We ran DFT-PBEsol on Al₂Ga₂N₃P (space group P3m1, no. 156) (-0.8% (0001) biaxial strain) and found that its softest optical mode frequency at q = 0 (negative if unstable) is 69.58 1/cm.
When Mg5SeTe4 (space group I-4m2) (-3% biaxial strain in the (001) plane) is calculated with DFT-PBEsol, the softest optical mode frequency at q = 0 (negative if unstable) is 34.21 1/cm, the average high-frequency dielectric constant is 5.520, the zero-frequency electronic refractive index (directional average) is 2.350 and the birefringence Δn (n_e − n_o) is 0.015.
As measured, unstrained MgGeO3 (phase not stated) has a refractive index of 1.741 (at 589 nm, least principal value). When CaIrO3-type magnesium metagermanate (+0.5% (100) biaxial strain) is calculated with DFT (r2SCAN), the softest optical mode frequency at q = 0 (negative if unstable) is 121.6 1/cm, the average high-frequency dielectric constant is 3.655 and the zero-frequency electronic refractive index (directional average) is 1.912.
We ran DFT-PBEsol on V₂ZrHf₃N₆ (space group P6̄m2, no. 187) and found that its softest optical mode frequency at q = 0 (negative if unstable) is 61.03 1/cm, its basal-plane ρ_e-ph at 300 K is 80.01 micro-ohm cm, its ρ_c (phonon-limited, 300 K) is 70.21 micro-ohm cm, its electron-phonon coupling strength λ is 0.669 and its electronic mean free path ℓ at 300 K is 2.140 nm.
We ran DFT-PBEsol on CoRuTa (space group P6₃/mmc, no. 194) (uniaxially strained by -3% along [0001]) and found that its softest optical mode frequency at q = 0 (negative if unstable) is 88.55 1/cm.
When K2TaSCl5 (space group I4mm) is calculated with DFT (r2SCAN), the softest optical mode frequency at q = 0 (negative if unstable) is -44.68 1/cm, the average high-frequency dielectric constant is 3.167, the zero-frequency electronic refractive index (directional average) is 1.780 and the birefringence Δn (n_e − n_o) is 0.070.
When Ga₄InSb₂As₃ (space group R3m, no. 160) is calculated with DFT-PBEsol, the softest optical mode frequency at q = 0 (negative if unstable) is 28.30 1/cm, the Tr(κ_L)/3 at 300 K is 8.178 W/m-K, the phonon thermal conductivity perpendicular to the c-axis at 300 K is 9.836 W/m-K and the isotopically pure lattice thermal conductivity κ_pure at 300 K, averaged over x, y and z is 8.266 W/m-K.
We ran rVV10 on HfPt2SSe5 (space group P3m1) and found that its softest optical mode frequency at q = 0 (negative if unstable) is 22.20 1/cm.